| formula | symmetry | case | functional | computed electronic band gap [eV] | experiment |
|---|---|---|---|---|---|
| ordered Mg0.5Zn0.5Se | P-4m2, No. 115 | biaxially strained by +1.5% in the (001) plane | DD-RSH-CAM | 3.30 | - |
| BiN2F5 | Immm, No. 71 | under +1.2% shear between [010] and [100] | HSE06+D3(BJ) | 4.67 | - |
| AgC2N3 | Pnma, No. 62 | [001] axis strained by -3%, remaining dimensions unchanged | HSE06 | 4.92 | - |
| YAg | Cmcm, No. 63 | - | HSE06 | 0.00 | YAg (B2 (CsCl type), Pm-3m): band gap = 0 eV (a metal, no gap) |
| La4Pb3SiO4 | I4mm, No. 107 | - | GAM | 0.00 | - |
| MgCdInBi | Pmmm, No. 47 | [001] axis strained uniaxially by -0.8% | PBEsol | 0.00 | - |
| Sr2MgSb2 | Cmc21, No. 36 | - | DD-r2SCANH | 1.72 | - |
| HfTi5Mo2Ga4 | C2/m, No. 12 | +2.4% (001) biaxial strain, out-of-plane dimension fixed | OFR2 | 0.00 | - |
| Li2BaSe2 | P-3m1, No. 164 | fixed Li2SrSe2 cell | r2SCAN+rVV10 | 2.80 | - |
| MnGeAl | P4/nmm, No. 129 | fixed MnCoAl cell | HSE12 | 0.00 | - |
| ordered Hf0.5Ti0.5Sn | P4/mmm, No. 123 | fixed HfTiAl2 cell | LDA | 0.00 | - |
| MgCd2S2Te | P3m1 | - | HISS | 1.34 | - |